| Compound | Symmetry | Case | Functional | Remark | Result |
|---|---|---|---|---|---|
| TaSi2 | P6422 | (11-20) surface, outer planes as cut: Si2/Ta2Si2/TaSi2/Si2 at depths of 0.0/0.1/1.3/2.4 Å | r²SCAN+rVV10//rev-vdW-DF2 | not checked against measurements | surface energy 2.41 J/m2 |
| unsupported 12-cation-layer slab model of the (10-10) surface of α-Al2O3 (corundum, R-3c) | - | indexed on a 4.8 × 4.8 × 13.0 Å cell, with 2 NH3 taken up on each face per 62 Å² cell | r²SCAN+rVV10 | not checked against measurements | surface energy (mean of both faces, relative to the crystal and free NH3 at 0 K) 1.62 J/m2; energy relative to the bulk α (corundum, R-3c) phase and free NH3 at 0 K 259.1 meV per cation; energy change from the bare film (per NH3 taken up, negative if favorable) -2.000 eV |